First-principles data

Q: What does r2SCAN+rVV10 give for TaAsPCl13 (Cmc2_1)?
A: The distance to the convex hull is 6 meV per atom, the cohesion energy is 3.19 eV atom⁻¹, the ρ_calc is 2.80 g/cm^3 and the formation energy per atom including spin-orbit coupling is -1.189 eV atom⁻¹.

Task: estimate the r2SCAN+rVV10 shifted to the HSE06 gap result for POF (P21).
Answer: refractive index at 589 nm in a direction 10° from the a axis 1.60, RI at 589 nm (27° from the c axis) 1.70 and n (E ∥ b, λ = 589 nm) 1.75

Task: estimate the r2SCAN+U+rVV10 result for Na2SrMnBr8 (P2/m).
Answer: 3d orbital population per Mn atom (occupied states) 5.1, DOS-weighted average of E − E_VBM over occupied Mn 3d states -4.32 eV, 4p orbital population per Br atom (occupied states) 5.5 and DOS-weighted average of E − E_VBM over occupied Br 4p states -1.71 eV

Q: What does r2SCAN give for LaCo4Al (Cmmm)?
A: The magnitude of the Al quadrupole coupling constant is 6.88 MHz and the highest NQR transition frequency for Al is 1.96 MHz.

Task: estimate the r2SCAN result for Mg16Al13 (Cm).
Answer: first-neighbor distance r(Al–Al) 2.67 Å, shortest Mg–Al bond length 2.84 Å and first-neighbor distance r(Mg–Mg) 3.01 Å

Task: estimate the r2SCAN result for TaV2Ru (F-43m).
Answer: L* value 83, a* 4, CIE 1976 b* coordinate 3 and CIELAB chroma 5

Task: estimate the r2SCAN result for Ca2Pt2Ga3Ge (Cm).
Answer: unscreened Drude plasma energy 4.73 eV, lowest principal unscreened plasma frequency 4.03 eV, lowest plasmon energy ħω_pl 13.98 eV, −ε′/ε″ (633 nm) 0.14, solar absorptance of an opaque sample 41 % and daylight transmittance of a 10 nm film 30 %

Task: estimate the r2SCAN result for CaLa2Zn9 (R-3m).
Answer: 400–700 nm absorption cross section per volume of a sphere in water in the small-particle limit 16 μm²/μm³ and 700–1350 nm absorption cross section per volume of a sphere in water in the small-particle limit 3.9 μm²/μm³

Q: What does r2SCAN+rVV10 give for Tl2CdSnBr6 (R3)?
A: The conduction-band effective mass parallel to the ab plane is 0.39 m0 and the c-axis electron effective mass is 0.40 m0.

Task: estimate the HSE06 result for KPdPS4 (I4/mcm).
Answer: calculated electronic band gap 2.5 eV

Q: What does r2SCAN give for BiMg2VO6 (Cmcm)?
A: The effective mass of holes in the c direction is 1.1 m0, the hole effective mass along the b axis is 7.0 m0 and the hole effective mass along a is 26 m0.

Q: What does r2SCAN+U give for Ba3ScMo2O9 (Cm)?
A: The shortest Mo–O bond length is 1.91 Å, the shortest Sc–O bond length is 2.02 Å and the shortest Ba–O bond length is 2.86 Å.